## monoclinic Sn₂SeTe (Cm, monoclinic), +1% [100] uniaxial strain
r2SCAN+rVV10 results
computed minimum direct band gap: 0.846 eV

## tetragonal VAg₃Se₄ (P4̄2m, tetragonal)
GGA-PBEsol results
atomic volume: 23.5 A^3/atom

## Hf2In2C (R-3m), +3% biaxial strain in the (0001) plane, other dimensions held
HSE results
computed bandgap: 0.00 eV

## hexagonal Al₄SiC₄, -2% isotropic strain within the (0001) plane
r²SCAN results
hole conductivity effective mass (directional harmonic mean): 1.033 m0
elastic strain energy: 14.54 meV/atom
⟨σ_∥⟩ (tension positive): -10.79 GPa

## Ti3Nb3Ge2Si (P-62m)
GGA-PBEsol results
computed bandgap: 0.00 eV

## Ba3TiO5 (P-43m)
MACE-MPA-0 (machine-learned potential) results
Voigt–Reuss–Hill shear modulus: 19.61 GPa
Hill-averaged Young's modulus: 53.58 GPa
stiffness matrix element C11: 84.13 GPa
stiffness matrix element C12: 57.78 GPa
stiffness matrix element C44: 25.61 GPa
Poisson's ratio ν_H in the Hill approximation: 0.366

## TiRhPtCu (Pmmm)
HSE results
ΔE_f: -0.80 eV/atom

## rhombohedral Ga₅In₂P₆Sb (R3m, rhombohedral), +0.75% isotropic strain within the (0001) plane
r²SCAN results
computed bandgap: 0.26 eV

## hexagonal Ag₅Pt (P6̄2m, hexagonal)
r²SCAN results
ΔE_f: -0.01 eV/atom

## LiAgBi2Se4 (P2/m)
GGA-PBEsol results
remark: doubtful: the gap is so narrow that the bands may be inverted
CBM effective mass: 0.15 m0

## Mg4CdHgTe6 (P1)
HSE results
mass density: 4.756 g/cc
mean nearest-neighbour distance: 2.802 Å
lattice constant a: 7.949 Å
unit cell dimension b: 7.949 Å
length of lattice vector c: 7.961 Å
average nearest-neighbor distance at the 4-coordinate Te site: 2.812 Å

## orthorhombic NiNbTa (Fmmm, orthorhombic)
SevenNet-l3i5 (machine-learned potential) results
atomic volume: 15.8 A^3/atom